DFT results

| compound | symmetry | method | remark | result |
|---|---|---|---|---|
| RhSiTe | No. 61 | r2SCAN+rVV10 | - | average volume per atom 18.9 Å³ per atom |
| NaPd6Ag | P63/mmc | r²SCAN | the magnetic order is undecided | net spin moment 0.14 μB per atom |
| ordered Hf₀.₇₅Zr₀.₂₅N | No. 194 | r²SCAN | - | net spin moment 0.00 μB per atom |
| CuMnS₂ | No. 8 | r²SCAN | - | average volume per atom 17.4 Å³ per atom |
| Cs₃Ge₃As | No. 160 | HSE | - | average volume per atom 42.6 Å³ per atom |
| CsNi3Ge2Si2 | R-3m | GGA-PBEsol | - | net spin moment 0.00 μB per atom |
| Mg₅Rh₂Pt₄Tl(110) surface | No. 123 | r²SCAN | - | r²SCAN adsorption energy E_ads of molecularly adsorbed H₂S -0.85 eV |
| Ca5AlSiSb | Ima2 | r²SCAN | - | average volume per atom 29.2 Å³ per atom |